Calculated properties

crystal & space group & case & method & result \\
\hline
palladium germanide Pd2Ge & P63/mmc & at 4.5 GPa & PBEsol & electronic density of states near the Fermi level (within about 0.2 eV) 0.499 states/eV per atom \\
AuCuIn2Sn4 intermetallic & P-3m1 & -2.4% equibiaxial strain in (10-10) & PBE+D3 & electronic density of states near the Fermi level (within about 0.2 eV) 0.361 states/eV per atom \\
WVS2Te2 & - & 2D sheet, biaxial in-plane strain ε = -1.5% & PBE & magnetic moment per atom 0.1 μ_B/atom \\
ScSbTe3 & C2 & - & PBE & calculated direct gap E_g,dir 0.290 eV \\